{"formula": "amorphous SiO2 film surface with an areal OH density of 4.1/nm²", "case": "reaction [C4H12NSi]* + Mo(C6H6)2 → [C4H12NSi]Mo(C6H6)* + C6H6 at a full inhibitor layer of bis(dimethylamino)dimethylsilane (bound by SiMe2(NMe2)2 + H* → SiC4H12N* + C2H7N; 2.1 per nm²), less one molecule per cell,, 1.45 nm² periodic slab, gas held at 10 Pa", "xc": "transition-state theory on optB88-vdW//r2SCAN+rVV10", "remark": "not checked against measurements; a structure isn't fully relaxed; from a constrained structure, not a true saddle; one patch of a glass that a learned potential made; the reference layer relaxed to a lower form; the slab has a lower form; with estimated vibrations", "lg(r_net / s⁻¹) per site, competing pathways excluded, T = 150 °C": -20.0, "lg(r_net / s⁻¹) per site, competing pathways excluded, T = 250 °C": -16.3, "lg(r_net / s⁻¹) per site, competing pathways excluded, T = 350 °C": -13.7}